Calculated properties

r2SCAN run on In₃NSb₂ [P3m1], at the lattice parameters of In₃NAs₂ finished: average distance from each atom to its closest neighbor = 2.401 Å, ⟨d_NN⟩ (Sb site, 4-fold coordination) = 2.635 Å
PBEsol run on Tl2CdGeTe4 [I-42m], +2% uniaxial strain along [001], other dimensions held finished: average distance from each atom to its closest neighbor = 2.865 Å, shortest Ge nearest-neighbour distance = 2.630 Å, longest Ge–X distance (X = first-shell neighbor) = 2.630 Å
PBEsol run on MnFeAl₂Sn₂ [P4̄m2], -3.6% biaxial strain parallel to (001), zero out-of-plane strain finished: average distance from each atom to its closest neighbor = 2.533 Å, shortest Sn nearest-neighbour distance = 2.655 Å, longest Sn–X distance (X = first-shell neighbor) = 3.283 Å
rev-vdW-DF2 run on WMoSe₃Te [P3m1], under uniaxial strain of -2.25% in the [112̄0] direction, other dimensions fixed finished: average distance from each atom to its closest neighbor = 2.567 Å, shortest Te nearest-neighbour distance = 2.711 Å, longest Te–X distance (X = first-shell neighbor) = 2.724 Å
PBEsol run on In₂CuO₄ [I4/mmm], at the lattice parameters of Y₂CuO₄ finished: average distance from each atom to its closest neighbor = 2.082 Å, ⟨d_NN⟩ (In site, 4-fold coordination) = 2.208 Å
PBEsol run on VMnAs [P4/nmm], +2.25% biaxial strain parallel to (100), zero out-of-plane strain finished: average distance from each atom to its closest neighbor = 2.507 Å, shortest V nearest-neighbour distance = 2.549 Å, longest V–X distance (X = first-shell neighbor) = 2.831 Å
PBE run on HfTa [Cmmm], +4.5% shear strain between [001] and [010] finished: average distance from each atom to its closest neighbor = 2.953 Å, shortest Ta nearest-neighbour distance = 2.953 Å, longest Ta–X distance (X = first-shell neighbor) = 2.969 Å
r2SCAN run on Pb2SnZr3O9 [P-3m1], on the lattice of Pb2SnTi3O9 finished: average distance from each atom to its closest neighbor = 2.122 Å, ⟨d_NN⟩ (Zr site, 6-fold coordination) = 1.964 Å
PBEsol run on cadmium orthosilicate [Pbam], at the lattice parameters of Zn₂SiO₄ finished: average distance from each atom to its closest neighbor = 1.831 Å, ⟨d_NN⟩ (Cd site, 5-fold coordination) = 2.151 Å
PBEsol run on PbGe2 [P3m1], on the lattice of SnGe2 finished: average distance from each atom to its closest neighbor = 2.523 Å, ⟨d_NN⟩ (Pb site, 4-fold coordination) = 2.757 Å
rev-vdW-DF2 run on Mo₄SeS [P3m1], at the lattice parameters of Bi₄SeS finished: average distance from each atom to its closest neighbor = 2.527 Å, average Mo-site bond length (first coordination sphere) = 2.619 Å
PBEsol run on Pb₃Sn₃S₅Se [Cm], -3% isotropic strain within the (001) plane (remark: doubtful: the cells may differ in a second way, such as a distortion that only some of them made, so their differences needn't come from the stated change) finished: average distance from each atom to its closest neighbor = 2.800 Å, shortest Sn nearest-neighbour distance = 2.675 Å, longest Sn–X distance (X = first-shell neighbor) = 3.273 Å
PBEsol run on β-zinc pyrovanadate [C2/m], +3% biaxial strain parallel to (010), zero out-of-plane strain finished: average distance from each atom to its closest neighbor = 1.782 Å, shortest Zn nearest-neighbour distance = 2.034 Å, longest Zn–X distance (X = first-shell neighbor) = 2.377 Å
PBEsol run on tantala [Pbam], applied [010]–[100] shear of +3.38% finished: average distance from each atom to its closest neighbor = 1.864 Å, shortest O nearest-neighbour distance = 1.816 Å, longest O–X distance (X = first-shell neighbor) = 2.048 Å
PBE run on niobium ditelluride, two-dimensional crystal finished: average distance from each atom to its closest neighbor = 2.817 Å, thickness d from the bottommost to the topmost atom = 3.686 Å, a-axis length = 3.690 Å, ⟨d_NN⟩ (Te site, 3-fold coordination) = 2.817 Å
rev-vdW-DF2 run on MnSTe [P6̄m2], at the lattice parameters of ReSTe finished: average distance from each atom to its closest neighbor = 2.474 Å, ⟨d_NN⟩ (Mn site, 6-fold coordination) = 2.474 Å
LDA run on Al₂InGaTeSe₃, two-dimensional crystal, biaxial strain ε_∥ = -1% finished: average distance from each atom to its closest neighbor = 2.464 Å, thickness d from the bottommost to the topmost atom = 5.144 Å, shortest Ga nearest-neighbour distance = 2.486 Å, longest Ga–X distance (X = first-shell neighbor) = 2.626 Å
r2SCAN run on W₆Mo [R3̄], +4.5% biaxial strain parallel to (0001), zero out-of-plane strain finished: average distance from each atom to its closest neighbor = 2.742 Å, shortest W nearest-neighbour distance = 2.742 Å, longest W–X distance (X = first-shell neighbor) = 2.862 Å
PBE run on ScGaO3 [R32], +2% biaxial strain in the (0001) plane, other dimensions held finished: average distance from each atom to its closest neighbor = 2.047 Å, shortest Sc nearest-neighbour distance = 2.073 Å, longest Sc–X distance (X = first-shell neighbor) = 2.252 Å
PBEsol run on MnNbSi₂ [P2₁], under uniaxial strain of +1.6% in the [010] direction, other dimensions fixed finished: average distance from each atom to its closest neighbor = 2.394 Å, shortest Mn nearest-neighbour distance = 2.299 Å, longest Mn–X distance (X = first-shell neighbor) = 2.299 Å
PBEsol run on Bi₃SbS₆, two-dimensional crystal finished: average distance from each atom to its closest neighbor = 2.707 Å, thickness d from the bottommost to the topmost atom = 6.576 Å, a-axis length = 3.952 Å, lattice constant b = 6.870 Å, average S-site bond length (first coordination sphere) = 2.818 Å
PBE run on LaYO3 [P-3m1], +2.25% shear strain between [11-20] and [1-100] finished: average distance from each atom to its closest neighbor = 2.360 Å, shortest La nearest-neighbour distance = 2.319 Å, longest La–X distance (X = first-shell neighbor) = 2.735 Å
PBE+D3(BJ) run on TaSnS₃Se [P3m1], at the lattice parameters of VSnS₃Se finished: average distance from each atom to its closest neighbor = 2.535 Å, ⟨d_NN⟩ (Ta site, 6-fold coordination) = 2.498 Å
PBE run on In₃La [P4/mmm], at the lattice parameters of Li₃La finished: average distance from each atom to its closest neighbor = 3.163 Å, ⟨d_NN⟩ (In site, 12-fold coordination) = 3.383 Å